Calculated properties

amorphous In-Ga-Zn oxide (In:Ga:Zn = 3:2:1), O atom (bonded to 2 In, 1 Ga and 1 Zn; to 2 Ga and 1 Zn without the defect; 3.14 Å from the defect) at an O vacancy (charge +2; the missing O was bonded to 2 In and 2 Ga; nearest metals In at 2.2 Å, Ga at 2.2 Å, Ga at 2.3 Å, In at 2.4 Å and In at 3.0 Å)
functional: r2SCAN meta-GGA
remark: such values missed their lab check; a learned potential made the glass; includes a lasting rearrangement of the glass; the sign means little, as η is near 1
¹⁷O quadrupole coupling constant (C_Q): -2.74 MHz
asymmetry parameter of the nuclear quadrupole interaction: 0.95

amorphous In-Ga-Zn oxide (In:Ga:Zn = 2:2:1), O atom (bonded to 1 In and 2 Ga at 1.82 to 2.23 Å), defect-free, quenched sample 3
functional: r2SCAN meta-GGA
remark: such values missed their lab check; a learned potential made the glass
¹⁷O quadrupole coupling constant (C_Q): 5.00 MHz
asymmetry parameter of the nuclear quadrupole interaction: 0.74